DFT results

Q: What does PBEsol give for HfTa2C3 (P-3m1)?
A: The cell volume per atom is 11.3 A^3/atom.

Task: estimate the PBEsol+D3(BJ) result for the (001) surface of BaH2 (Pnma) (11.6 Å film).
Answer: ionization potential 3.63 eV

Q: What does PBE0@PBE give for a (010)-oriented ordered AlP$_{0.5}$As$_{0.5}$ surface (Cm) (11.9 Å film)?
A: The electron affinity (EA) is 3.85 eV.

Task: estimate the PET-OMAD-S (machine-learned potential) result for the (010) surface of Zr2Ti2NbN5 (Immm) (6.6 Å film).
Answer: E$_{surf}$ 1.21 J m⁻²